First-principles data

At the r²SCAN level, Sr₅Ge₂Bi (I4/mcm) shows a spectrally averaged (400–700 nm) volume-normalised absorption of a small nanosphere in water of 13.1 μm² per μm³.
At the r²SCAN level, Ta2V2AuC3 (P63/mmc) shows a spectrally averaged (400–700 nm) volume-normalised absorption of a small nanosphere in water of 13.1 μm² per μm³.
At the r²SCAN level, orthorhombic Ti₃Sn shows a spectrally averaged (400–700 nm) volume-normalised absorption of a small nanosphere in water of 14.5 μm² per μm³.
At the r²SCAN level, antiperovskite Sc₃AlC shows a spectrally averaged (400–700 nm) volume-normalised absorption of a small nanosphere in water of 10.2 μm² per μm³.
According to GGA-PBEsol, Zr₂CS MAX phase (wavelength: 633, thickness: 10) has a spectrally averaged (400–700 nm) volume-normalised absorption of a small nanosphere in water of 19.5 μm² per μm³, a spectrally averaged (700–1350 nm) volume-normalised absorption of a small nanosphere in water of 5.6 μm² per μm³ and an average interband ε2 from 800 to 2500 nm of 36.3.
At the GGA-PBEsol level, SrCu₉Zn₂ (I4₁/amd) (wavelength: 633, thickness: 10) shows a spectrally averaged (400–700 nm) volume-normalised absorption of a small nanosphere in water of 23.3 μm² per μm³, a spectrally averaged (700–1350 nm) volume-normalised absorption of a small nanosphere in water of 1.8 μm² per μm³ and an average interband ε2 from 800 to 2500 nm of 49.1.
At the r²SCAN level, Mn₂B₃ (Cmcm) shows a spectrally averaged (400–700 nm) volume-normalised absorption of a small nanosphere in water of 15.4 μm² per μm³.
At the r²SCAN level, Sc4Zn (C2/m) (wavelength: 633, thickness: 10) shows a spectrally averaged (400–700 nm) volume-normalised absorption of a small nanosphere in water of 20.7 μm² per μm³, a spectrally averaged (700–1350 nm) volume-normalised absorption of a small nanosphere in water of 6.0 μm² per μm³ and an average interband ε2 from 800 to 2500 nm of 35.2.
At the GGA-PBEsol level, Ti2Si (I4/mcm) (wavelength: 633, thickness: 10) shows a spectrally averaged (400–700 nm) volume-normalised absorption of a small nanosphere in water of 14.8 μm² per μm³, a spectrally averaged (700–1350 nm) volume-normalised absorption of a small nanosphere in water of 4.7 μm² per μm³ and an average interband ε2 from 800 to 2500 nm of 37.2.
According to r²SCAN, CuGePS (R3m) has a spectrally averaged (400–700 nm) volume-normalised absorption of a small nanosphere in water of 5.9 μm² per μm³.
According to r²SCAN, YCoGa₂ (Cmmm) has a spectrally averaged (400–700 nm) volume-normalised absorption of a small nanosphere in water of 24.2 μm² per μm³.
According to r2SCAN+rVV10, Pd₆SnBi₂ (Pnma) (wavelength: 633, thickness: 10) has a spectrally averaged (400–700 nm) volume-normalised absorption of a small nanosphere in water of 18.9 μm² per μm³, a spectrally averaged (700–1350 nm) volume-normalised absorption of a small nanosphere in water of 4.8 μm² per μm³ and an average interband ε2 from 800 to 2500 nm of 47.3.
At the r²SCAN level, PuVSi₃ (P6₃/mmc) shows a spectrally averaged (400–700 nm) volume-normalised absorption of a small nanosphere in water of 9.8 μm² per μm³.
According to r²SCAN, InNb₃N₄ (Pm3̄m) has a spectrally averaged (400–700 nm) volume-normalised absorption of a small nanosphere in water of 41.1 μm² per μm³.
At the r²SCAN level, Er₂V₂O₇ (Fd3̄m) shows a spectrally averaged (400–700 nm) volume-normalised absorption of a small nanosphere in water of 3.8 μm² per μm³.
At the GGA-PBEsol level, Ba3Pd2Au3 (Cmcm) (wavelength: 633, thickness: 10) shows a spectrally averaged (400–700 nm) volume-normalised absorption of a small nanosphere in water of 21.2 μm² per μm³, a spectrally averaged (700–1350 nm) volume-normalised absorption of a small nanosphere in water of 8.7 μm² per μm³ and an average interband ε2 from 800 to 2500 nm of 23.7.
According to r²SCAN, PdAuO₂ (C2/m) has a spectrally averaged (400–700 nm) volume-normalised absorption of a small nanosphere in water of 14.9 μm² per μm³.
At the r2SCAN+rVV10 level, Bi₂Te (P3̄m1) shows a spectrally averaged (400–700 nm) volume-normalised absorption of a small nanosphere in water of 7.2 μm² per μm³.
At the r2SCAN+rVV10 level, ErUPt₆ (P4/mmm) shows a spectrally averaged (400–700 nm) volume-normalised absorption of a small nanosphere in water of 6.1 μm² per μm³.
According to r²SCAN, LaCo₅Ge₃ (Cmcm) has a spectrally averaged (400–700 nm) volume-normalised absorption of a small nanosphere in water of 17.0 μm² per μm³.
At the r²SCAN level, La₃RhSn (Pnma) (wavelength: 633, thickness: 10) shows a spectrally averaged (400–700 nm) volume-normalised absorption of a small nanosphere in water of 16.7 μm² per μm³, a spectrally averaged (700–1350 nm) volume-normalised absorption of a small nanosphere in water of 5.8 μm² per μm³ and an average interband ε2 from 800 to 2500 nm of 25.0.
According to r²SCAN, Mn₆AlSi (C2/m) (wavelength: 633, thickness: 10) has a spectrally averaged (400–700 nm) volume-normalised absorption of a small nanosphere in water of 13.6 μm² per μm³, a spectrally averaged (700–1350 nm) volume-normalised absorption of a small nanosphere in water of 4.22 μm² per μm³ and an average interband ε2 from 800 to 2500 nm of 39.8.
According to r2SCAN+rVV10, Cu2ZnSnTe3S (Cm) has a spectrally averaged (400–700 nm) volume-normalised absorption of a small nanosphere in water of 7.2 μm² per μm³.
At the r²SCAN level, ilmenite AgBiO₃ shows a spectrally averaged (400–700 nm) volume-normalised absorption of a small nanosphere in water of 16.9 μm² per μm³.